Simulation summary

When a two-atom system of uncharged C and Ba in free space (lowest electronic state found, head-on collision, by centre-of-mass energy) is calculated with scalar-relativistic CCSD(T) (remark: not checked against measurements), the distance of closest approach (at 1 eV) is 1.652 Å, the distance of closest approach (at 3 eV) is 1.547 Å, the distance of closest approach (at 10 eV) is 1.364 Å, the distance of closest approach (at 30 eV) is 1.156 Å, the distance of closest approach (at 100 eV) is 0.904 Å and the distance of closest approach (at 300 eV) is 0.660 Å.

We ran r²SCAN-D4//ωB97X-D3(BJ) on the gas-phase dissociation GeHBr → GeH + Br (remark: not checked against measurements) and found that its bond dissociation energy at 0 K is 3.54 eV.

When an unsaturated As bond with As, Ga and In back-bonds, one each, near the interface of Al₂O₃ on As-terminated In₀.₅Ga₀.₅As(001) (1.3 Å into the In0.5Ga0.5As from interface 2, the lower As-terminated (001) face of In0.5Ga0.5As against Al2O3) is calculated with HSE06 (remark: one site in one model; one charge is only metastable; the defect moves or rebonds away from this site; this method failed its lab check on Si and SiC; includes rebonding), the mass-weighted displacement ΔQ between the charge states (+1/-1) is 16.4 amu^½ Å.

When spinel CuRh₂S₄ (Fd-3m, no. 227) (r2SCAN structure) is calculated with r²SCAN+SOC + Boltzmann transport with a constant mean free path (remark: the same calculation in r2SCAN missed its lab check; the mean Hall coefficient's sign depends on the scattering that is assumed), the apparent carrier density from the size of the mean Hall coefficient at 295 K is 36.3 ×10²² cm⁻³ and the Hall mobility at 295 K per nm of mean free path is 0.0587 cm²/(V s).

We ran transition-state theory on rev-vdW-DF2//r²SCAN+rVV10 on the reaction SiH2* → SiH* + H* (decomposition of an adsorbed fragment; the group's H moves to a surface Si atom that is two bonds from its site) bridging the two atoms of one dimer (Si and Si) on otherwise clean Si₀.₅Ge₀.₅(001)(2×1) of an unrelaxed epilayer lattice-locked to silicon, −2.0% biaxial strain (2.36 nm² cell) (remark: r2SCAN+rVV10 missed its lab check on barriers; one random arrangement of the alloy) and found that its log10 of the rate constant of crossing the barrier in s⁻¹ (400 °C) is 5.8, its log10 of the rate constant of crossing the barrier in s⁻¹ (600 °C) is 7.4, its log10 of the rate constant of crossing the barrier in s⁻¹ (800 °C) is 8.5 and its log10 of the rate constant of crossing the barrier in s⁻¹ (1000 °C) is 9.2.

When the gas-phase ion-pair formation e⁻ + Si(NMe2)2(OMe) → Si(NMe2)2⁺ + OCH3⁻ + e⁻ is calculated with r²SCAN-D4//ωB97X-D3(BJ) (remark: not checked against measurements), the thermochemical threshold energy at 0 K is 8.79 eV.

We ran PBE0-D3(BJ) on gaseous Pt(MeCp)HMe2 and found that its shortest Pt-C distance (centre to ligand) is 2.057 Å, its longest Pt-C distance (centre to ligand) is 2.325 Å, its Pt-H distance (centre to ligand) is 1.541 Å, its intrinsic atomic orbital charge on the central Pt is 0.92 e and its Bader charge on the central Pt is 0.44 e.

We ran RPBE//rev-vdW-DF2 on CH3O adsorbed on Al/Rh-terminated RhAl(110) (remark: the same calculation in rev-vdW-DF2 missed its lab check) and found that its formation energy (against CH4(g), H2O(g) and H2(g)) is 1.06 eV.